r2SCAN+U gives HfMoO4 in C2/m a valence-band hole effective mass at an angle of 13° to c of 1.6 mₑ, an effective mass of holes in the b direction of 4.0 mₑ and a hole effective mass at 13° from the normal to the bc plane of 4.7 mₑ.